DFT results

| Crystal | Space group | Case | Method | Volume [Å³ per atom] |
|---|---|---|---|---|
| rhombohedral AgI6Ta | R-3 | - | r²SCAN+rVV10 | 35.2 |
| rhombohedral Mo3NaSe5Tc3Te3 | R3 | - | r²SCAN+rVV10 | 22.2 |
| triclinic (PH4)Cl·3HF | P1 | - | r²SCAN+rVV10 | 11.0 |
| monoclinic Ba11FH24KO3OsRu3 | Pm | - | r2SCAN meta-GGA | 14.6 |
| monoclinic O4TaTi | Pc | - | r²SCAN+U | 11.3 |
| orthorhombic As2Lu3Se | Immm | - | r2SCAN meta-GGA | 22.6 |
| rhombohedral CuLiS | R-3m | - | r²SCAN+D4 | 14.2 |
| CaMgMn2O4 | Pmmn | - | r2SCAN meta-GGA | 13.0 |
| monoclinic HfMg2N6Zr3 | C2 | - | GGA-PBEsol | 11.3 |
| rhombohedral H4Rh3Ru3 | R-3m | - | r2SCAN meta-GGA | 9.1 |
| LiAlGe6 | P-1 | - | r²SCAN+rVV10 | 21.0 |
| orthorhombic Ru2Ta3 | Cmmm | without spin polarization | r2SCAN meta-GGA | 16.1 |
| MgSb(BF4)2F3 | R3 | - | r²SCAN+rVV10 | 12.3 |
| hexagonal CuRbSe | P-6m2 | - | r²SCAN+rVV10 | 25.5 |
| CdSiN2 | I-42d | - | r²SCAN+rVV10 | 11.7 |
| cubic O6SmY3 | Ia-3 | - | r2SCAN meta-GGA | 15.3 |